Task: estimate the r²SCAN molecular dynamics result for the recoil ejection of HfF5 from the surface of rearranged form of amorphous HfO2 with F, then modified (O replaced by 2 F: 3.3 per nm²) (Hf at z<sub>top</sub> − 2.21 Å (z<sub>top</sub> = highest atom), HfF<sub>5</sub> kicked as one unit along the outward normal with its shared ligands, bonded to the surface via 1 Hf-O, 1 Hf-F and 4 F-Hf, A = 1.19 nm², T = 0 K, 15.99 eV recoil, single trajectory) (remark: may be off, as the trajectory didn't conserve energy well; a learned potential made the glass).
Answer: magnetic moment summed over the atomic spheres of the HfF<sub>5</sub> at 15.97 fs 0.00 μB, magnetic moment summed over the atomic spheres of the HfF<sub>5</sub> at 32.35 fs 0.00 μB, magnetic moment summed over the atomic spheres of the HfF<sub>5</sub> at 53.14 fs 0.00 μB, magnetic moment summed over the atomic spheres of the HfF<sub>5</sub> at 72.81 fs 0.00 μB, magnetic moment summed over the atomic spheres of the HfF<sub>5</sub> at 93.38 fs 0.00 μB and magnetic moment summed over the atomic spheres of the HfF<sub>5</sub> at 117.95 fs 0.00 μB